DFT results

| Formula | Space group | Case | Method | Remark | Electron effective mass m* [mₑ] |
|---|---|---|---|---|---|
| Ag₃ClI₂ | Imm2 | - | DFT-LDA | - | 0.16 |
| LiLuRhSb | F4̄3m | - | DFT (PBEsol) | - | 0.35 |
| Tl₂S₅ | C2/m | lattice parameters set to Tl₂Se₅ values | DFT (PBEsol) | doubtful | 0.36 |
| B3 BeS | - | biaxially strained by +0.75% in the (111) plane | DFT (r2SCAN) | - | 0.37 |